Formula, Symmetry, Method, Wavelength at the reflectance minimum [nm], Reflectivity at the bottom of the spectral dip [%]
Y3Ir, Pnma, r²SCAN, 470, 43
SrZn2Si2, P21/m, r²SCAN, 740, 48
Mg5AuZn4, P4/mmm, r²SCAN, 470, 78
SrZnIn2, Cmcm, r²SCAN, 410, 53
La6FeSn2, Fm-3m, r²SCAN, 600, 47
Ca2RhBi2, C2/m, r²SCAN+rVV10, 390, 35
ThPd, Pnma, r²SCAN, 420, 40
Sr3Ag3Ga8, Immm, r²SCAN, 560, 57